Computed values

crystal	space group	system	method	remark	surface energy σ [J/m2]
C2HfTa(110) surface	P4/nmm	6.8 Å film	DFT-HSE06	doubtful: it includes the strain energy of another functional's geometry	1.68
Pb2SeTe(100) surface	Pmn2_1	6.8 Å film	TM	doubtful: it includes the strain energy of another functional's geometry	0.48
AuBaGa(001) surface	P2_13	13.8 Å film	r2SCAN+SOC	doubtful: it includes the strain energy of another functional's geometry	0.78
CdS3Zn2(110) surface	Cmc2_1	17.5 Å film	DFT-r2SCAN	-	0.47
β-LiSn(001) surface	-	10.7 Å film	optB88-vdW	-	0.70
Ag3Cu4(100) surface	I4/mmm	7.1 Å film	DFT-PBEsol	-	1.48
BCu2Se3(100) surface	Cmc2_1	16.4 Å film	BEEF-vdW	doubtful: it includes the strain energy of another functional's geometry	0.30
Al4IrRh(010) surface	C2/m	3.6 Å film	optB88-vdW	doubtful: it includes the strain energy of another functional's geometry	1.72
Pt8Zr(100) surface	I4/mmm	8.4 Å film	DFT-r2SCAN	-	2.23
IrMgSc2(110) surface	P4/mmm	17.6 Å film	rev-vdW-DF2	doubtful: it includes the strain energy of another functional's geometry	1.24
PtCu2Al	F-43m	(110) surface, 4.2 Å film	DFT-r2SCAN	-	1.57
Co2Ni5Pd(11-20) surface	R3m	3.8 Å film	PET-OMat-S (machine-learned potential)	-	2.16
Al4Ir2RhTi(11-20) surface	R-3m	8.5 Å film	DFT-r2SCAN	not the ground state	1.70
CaCu4Zn4	I4/m	(100) surface, 8.2 Å film	HSE03	doubtful: it includes the strain energy of another functional's geometry	0.61
Ga6NZr10(10-11) surface	P-31m	8.7 Å film	DFT-HSE06	doubtful: it includes the strain energy of another functional's geometry	1.90
AgAl	P4/nmm	(100) surface, 8.6 Å film	DFT-r2SCAN	-	1.07
SrLa4Pt4	I4/m	(100) surface, 4.8 Å film	DFT-PBEsol	-	0.76
Ca2N2Zn(100) surface	I4/mmm	7.1 Å film	DFT-r2SCAN	-	1.37
Ir2MnNi6(100) surface	P-1	8.6 Å film	DFT-HSE06	not the ground state; doubtful: it includes the strain energy of another functional's geometry	2.33
TiPt3Si6	P3m1	(11-20) surface, 7.6 Å film	DFT-HSE06	doubtful: it includes the strain energy of another functional's geometry	1.37
InGa4P4As	Cm	(010) surface, 3.9 Å film	PET-MAD-S 1.6 (machine-learned potential)	-	0.63
Ag2BeSnTe4(100) surface	I-42m	6.1 Å film	SOGGA	doubtful: it includes the strain energy of another functional's geometry	0.46
Ir3Zn	Imm2	(100) surface, 5.4 Å film	PET-OMat-S (machine-learned potential)	-	2.34
cobalt diselenide(001) surface	C2/m	8.0 Å film	DFT-PBEsol	-	0.94